Q: What does RPBE + dilute-defect thermodynamics give for Pt on Al's site in Pt2Al3 (P-3m1) (the 1a Al site) (remark: not checked against measurements)?
A: The effective defect formation energy in the stoichiometric compound at low temperature is 2.63 eV.